SrReF$_{6}$(001) surface (space group Fm$\bar{3}$m), 13.0 Å film by HISS => calculated E$_{g}$ 4.8 eV
TaNb$_{4}$Ge$_{3}$(100) surface (space group I4/mcm), 10.1 Å film by r²SCAN+D3(BJ) => calculated E$_{g}$ 0.0 eV
Ti$_{3}$In$_{2}$(0001) surface (space group R$\bar{3}$m), 4.9 Å film by HSE12s => calculated E$_{g}$ 0.0 eV
Cr3Pd2 (space group I4/mmm), (110) surface, 7.8 Å film by HSE06 => calculated E$_{g}$ 0.0 eV
ZnGa$_{4}$As$_{4}$S(11$\bar{2}$0) surface (space group R3m), 4.0 Å film by HISS+SOC => calculated E$_{g}$ 2.6 eV
MgTi$_{2}$Nb (space group P4/mmm) by LDA => calculated E$_{g}$ 0.0 eV
RuSe$_{2}$ (space group C2/m), two-dimensional crystal, 2 layers by HSE06+D3(BJ) => calculated E$_{g}$ 1.0 eV; vs measured: bulk RuSe2 (Pa-3): band gap = 0.9 eV
VNi2Ga (space group P4/mmm), (110) surface, 7.4 Å film by GAM => calculated E$_{g}$ 0.0 eV